First-principles data

elementary step N2H4* → NH2NH* + H* on CO-covered Rh(111) with 9.9 preadsorbed CO per nm², surface cell area 1.01 nm² by optB88-vdW//rev-vdW-DF2 (remark: the same calculation in rev-vdW-DF2 missed its lab check on clean surfaces' barriers) → energy barrier for the surface reaction from the adsorbed initial state 1.50 eV, reverse reaction barrier with respect to separately adsorbed products 1.23 eV, difference in gas-referenced transition-state energy between the covered and clean surfaces (covered − clean) 0.24 eV
cyclo[C(CH2CH3)CH2CH2CH2CH]* → cyclo[C(CH2CH3)CH2CH2CHCH]* + H* on the Al-terminated (10-11) surface of Ni2Al3 by optB88-vdW//rev-vdW-DF2 (remark: the same calculation in rev-vdW-DF2 missed its lab check) → energy barrier for the surface reaction from the adsorbed initial state 0.97 eV, transition-state energy relative to the gas-phase reactant -0.70 eV
elementary step CH3CH(CH2)CH3* → CH3C(CH2)CH3* + H* on D0₂₃-type ZrAl3(110) with Al termination by RPBE//rev-vdW-DF2 → energy barrier for the surface reaction from the adsorbed initial state 1.18 eV
reaction Mo(PhEt)2* → Mo(cyclo[C(CHCH3)CHCHCHCHCH])(PhEt)* + H* on Mo(110) precovered with 9.1 CO per nm², 1.75 nm² cell, PhEt: ethylbenzene by r²SCAN+rVV10//rev-vdW-DF2 (remark: the same calculation in rev-vdW-DF2 missed its lab check on clean surfaces' barriers; includes a transfer of charge that depends on the cell, and is probably overstated) → energy barrier for the surface reaction from the adsorbed initial state 0.61 eV
reaction Al(iPr-amd)(C2H5)* → Al(C2H5)* + iPr-amd* on Al/Cu-terminated θ-CuAl2(101), iPr-amd: N,N'-diisopropylacetamidinate by optB88-vdW//rev-vdW-DF2 (remark: the same calculation in rev-vdW-DF2 missed its lab check; a much lower path may exist; DFT didn't follow the whole path) → energy barrier for the surface reaction from the adsorbed initial state 1.20 eV
CH3CH2I* → CH2CH2I* + H* on Co(0001) by r²SCAN+rVV10//rev-vdW-DF2 (remark: the same calculation in rev-vdW-DF2 missed its lab check; the path may rise further; only an estimate, as no saddle converged; a reactant or product has no intact minimum; further bonds break past the saddle) → energy barrier for the surface reaction from the adsorbed initial state 0.28 eV, transition-state energy relative to the gas-phase reactant -0.92 eV
elementary step Si2H6* → SiH3SiH2* + H* on the Si termination of Mo3Si(110) at 17.7 nm⁻² F precoverage, surface cell area 1.35 nm² by r²SCAN+rVV10//rev-vdW-DF2 (remark: the same calculation in rev-vdW-DF2 missed its lab check on clean surfaces' barriers; the surface itself rearranges; it may split as it lands; the layer rearranges into a higher form than its reference, and a lower one may exist) → energy barrier for the surface reaction from the adsorbed initial state 2.73 eV
H2_ads → 2 H_ads on Ru(0001) (NH precoverage = 9.8 nm⁻²), surface cell area 1.02 nm² by optB88-vdW//rev-vdW-DF2 (remark: the same calculation in rev-vdW-DF2 missed its lab check on clean surfaces' barriers; the layer rearranges into a higher form than its reference, and a lower one may exist; getting through the layer probably has a higher barrier) → energy barrier for the surface reaction from the adsorbed initial state 0.26 eV, reverse reaction barrier with respect to separately adsorbed products 0.36 eV, transition-state energy relative to the gas-phase reactant 0.14 eV
reaction Si2H6* → 2 SiH3* on Ir(111) precovered with 2.5 Me-amd per nm², 1.61 nm² cell, Me-amd: N,N'-dimethylacetamidinate by rev-vdW-DF2 (remark: this method missed its lab check on clean surfaces' barriers; it may split as it lands; the path may rise further; only an estimate, as no saddle converged) → energy barrier for the surface reaction from the adsorbed initial state 0.57 eV
the reaction AlH(CH3)2* → Al(CH3)2* + H* on Al/Rh-terminated RhAl(110) precovered with 3.0 CH2CHCH2 per nm², 1.01 nm² cell by optB88-vdW//rev-vdW-DF2 (remark: the same calculation in rev-vdW-DF2 missed its lab check on clean surfaces' barriers) → energy barrier for the surface reaction from the adsorbed initial state 0.17 eV, reverse reaction barrier with respect to separately adsorbed products 0.29 eV, transition-state energy relative to the gas-phase reactant -2.17 eV
the reaction Al(C2H5)2(Cp)* → Al(C2H5)(Cp)* + C2H5* on Al/Co-terminated CoAl(110) by rev-vdW-DF2 (remark: this method missed its lab check; an adsorbate's ring lies on the surface, and has nearly left its metal; the program warned about an electronic state; the top lies below the separated reactants or products) → energy barrier for the surface reaction from the adsorbed initial state -0.03 eV
decomposition of chemisorbed or physisorbed SiHF2 to surface-bound SiF2 and H on Si/Ti-terminated Ti5Si3(0001) by r²SCAN+rVV10//rev-vdW-DF2 (remark: the same calculation in rev-vdW-DF2 missed its lab check; run without spin, with rev-vdW-DF2's change with spin added; the program warned about an electronic state) → energy barrier for the surface reaction from the adsorbed initial state 0.47 eV